DFT results

With PBE0-D3(BJ) on r2SCAN+rVV10 geometries, we obtain for the reaction Si-O + NH3 → Si-NH2 + H-O of one molecule with one Si-O bond in densified SiO2 glass (site selected as typical, Si–O distance 1.62 Å, first shell of 4 O for the attacked Si and 2 Si for the leaving O, Si–O–Si = 125°) (remark: the same calculation in r2SCAN+rVV10 missed its lab check on reaction energies; the glass is a bond-switching model; other bonds change too) a ΔE_r with respect to the isolated gas molecule and the empty glass host (exothermic if < 0) of 1.31 eV.
With RPBE//r2SCAN+rVV10, we obtain for the etch step (*Si)(*SiH)2SiH → the surface without it + SiH2(g) (SiH2 leaving, with its neighbour's H) on Si(110), with one H on each top Si atom (1.25 nm² cell) (remark: r2SCAN+rVV10 missed its lab check on desorption; for the first to leave a perfect terrace) a reaction energy (products separated) of 4.64 eV.
With optB88-vdW//rev-vdW-DF2, we obtain for SiH2Br2(ads) → SiH2Br(ads) + Br(ads) on the Mo(321) surface (remark: not checked against measurements) a ΔE of reaction with adsorbates at infinite separation of -3.11 eV.
Calculations on the reaction Al(N(CH3)2)2Cl* → Al(N(CH3)2)2* + Cl* on Al/Ru-terminated RuAl(110) with optB88-vdW//rev-vdW-DF2 (remark: this method puts whole depositions too far uphill) yield a ΔE of reaction with adsorbates at infinite separation of 0.51 eV.
Calculations on the etch step (*Ge)SiI3 → *GeI + SiI2(g) (SiI2 leaving) on slab of Ge(111) whose top-layer atoms are each capped with one H (A_cell = 1.25 nm²) with HSE06-D3(BJ)//r2SCAN+rVV10 (remark: r2SCAN+rVV10 missed its lab check on desorption) yield a reaction energy (products separated) of 2.08 eV and an energy required to desorb the volatile reaction product of 0.96 eV.
With r2SCAN+rVV10, we obtain for the reaction Nb-O + HF → Nb-F + H-O of one molecule with one Nb-O bond in Nb2O5 in the amorphous state (breaking one 1.79 Å bond, chosen for its low saddle-point energy, between an attacked Nb with 6 O ligands and a leaving O linking 2 Nb at an angle of 144°) (remark: this method missed its lab check on reaction energies; a learned potential made the glass; other bonds change too; the search is unsure in glasses with a metal; the molecule falls apart with no barrier; the attacked bond doesn't fully break) a ΔE_r with respect to the isolated gas molecule and the empty glass host (exothermic if < 0) of -1.00 eV.
With rev-vdW-DF2, we obtain for the reaction HCOOH* → COOH* + H* on Rh(111) precovered with 1.9 (MeCp) per nm² (1.57 nm² cell) (remark: not checked against measurements) a ΔE of reaction with adsorbates at infinite separation of -0.78 eV.
With rev-vdW-DF2, we obtain for the reaction Ni(tmeda)Cl2* + SiCl3* → Ni(tmeda)Cl* + SiCl4* on Ni/Si-terminated NiSi(010) (axes b < a < c) (tmeda: tetramethylethylenediamine) (remark: this method puts whole depositions too far uphill) a ΔE of reaction with adsorbates at infinite separation of 0.55 eV.
Calculations on the dissociation of adsorbed N2H4 into NH2NH* and H* on Ru(10-15) carrying 0.6 p-cymene per nm² (1.69 nm² cell, cymene: p-cymene) with optB88-vdW//rev-vdW-DF2 (remark: not checked against measurements; the search may have missed a lower arrangement of the layer) yield a ΔE of reaction with adsorbates at infinite separation of -0.39 eV.
Calculations on Al–Br bond scission in adsorbed Al(N(CH3)2)Br on Al-terminated D023-ZrAl3(110), giving Al(N(CH3)2)* + Br* with RPBE//rev-vdW-DF2 (remark: this method puts whole depositions too far uphill) yield a ΔE of reaction with adsorbates at infinite separation of 0.34 eV.
Calculations on the H-elimination step cyclo[CH2CH2CH2CHCH]* → cyclo[CH2CH2CHCHCH]* + H* on an Ir(100) slab with rev-vdW-DF2 (remark: not checked against measurements) yield a ΔE of reaction with adsorbates at infinite separation of -0.48 eV.
Calculations on the reaction Ga(C2H5)2* → GaC2H5* + H* + C2H4(g) (β-hydride elimination; the group's β H atom goes to a surface In atom that is bonded to its site) at two bonded surface atoms (In-H and As-Ga(C2H5)2) on otherwise clean InAs(110) (1.57 nm² cell) with rev-vdW-DF2//r2SCAN+rVV10 (remark: not checked against measurements) yield an E_rxn to fully separated products of 1.42 eV, an energy change of reaction up to the adsorbed products of 0.97 eV and an E_des (product) of 0.45 eV.